{"formula": "TiCo₅", "sg": "F4̄3m", "case": "on the lattice of HfCo5", "xc": "mBEEF", "remark": "doubtful", "magnetic moment [μB per atom]": 1.19}
{"formula": "TiV₃S₂Se₄Te₂", "sg": "P3m1", "xc": "rev-vdW-DF2", "magnetic moment [μB per atom]": 0.18}
{"formula": "CsGdSeS", "sg": "P2/m", "xc": "DFT-r2SCAN", "magnetic moment [μB per atom]": 1.75}
{"formula": "Cr₂Se₂ClI", "sg": "Pmm2", "case": "+3% biaxial strain in the (001) plane, other dimensions held", "xc": "DFT-HSE06", "magnetic moment [μB per atom]": 1.00}
{"formula": "Pd₅Ni₄", "sg": "Immm", "xc": "DFT-r2SCAN", "magnetic moment [μB per atom]": 0.58}
{"formula": "TaCo2", "sg": "Fd-3m", "case": "at 3 GPa", "xc": "DFT-PBEsol", "magnetic moment [μB per atom]": 0.18}
{"formula": "Fe₂PtAl₃", "sg": "P4/mmm", "xc": "r2SCAN+rVV10", "magnetic moment [μB per atom]": 0.05}
{"formula": "Pu₂Ir", "sg": "P6̄2m", "xc": "DFT-HSE06", "magnetic moment [μB per atom]": 3.71}
{"formula": "Co₆PtPd", "sg": "P4/mmm", "case": "+1.2% uniaxial strain along [110]", "xc": "PBEsol+SOC", "magnetic moment [μB per atom]": 1.38}
{"formula": "NaSr₂Fe₂N₃", "sg": "Cc", "case": "on the lattice of NaBa2Fe2N3", "xc": "DFT-HSE06", "magnetic moment [μB per atom]": 0.00}
{"formula": "Mg5Ni3O8", "sg": "R-3m", "case": "spins up-up-down", "xc": "WC", "magnetic moment [μB per atom]": 0.12}
{"formula": "VRhAuZn", "sg": "I4̄m2", "xc": "DFT-PBEsol", "magnetic moment [μB per atom]": 0.28}